According to r²SCAN+rVV10, the reaction Hf-N + HCl → Hf-Cl + H-N of one molecule with one Hf-N bond in amorphous Hf2Si2O5N2 (at one 2.06 Å bond picked for a low product, with the attacked Hf bonded to 5 O and 1 N, and the leaving N to 1 Si and 2 Hf at angles of 100° and 120° to the bond, in the product) (remark: a learned potential made the glass; other bonds change too; the molecule falls apart with no barrier; the attacked bond doesn't fully break) has an interatomic distance from the attacked Hf center to the leaving-group N of 2.19 Å, a Hf(attacked)–Cl(molecule) distance of 2.66 Å, a distance of the transferred hydrogen atom from the molecule's chlorine atom of 4.16 Å and a distance d(N–H) between the leaving and transferred atoms of 1.03 Å.